Computed values

crystal	system	theory	remark	NQCC C_Q for ¹⁷O [MHz]
glassy InGaZnO4	O atom (bonded to 2 Ga and 1 Zn; 3.84 Å from the defect) at an O vacancy holding two H (charge +2; as one H on metal and a hydroxyl; the missing O was bonded to 2 Ga and 1 Zn; nearest metals Ga at 1.8 Å, Ga at 1.9 Å, Zn at 2.5 Å, Zn at 3.9 Å and Ga at 3.9 Å)	HSE06 on r2SCAN geometries	such values missed their lab check; a learned potential made the glass	4.77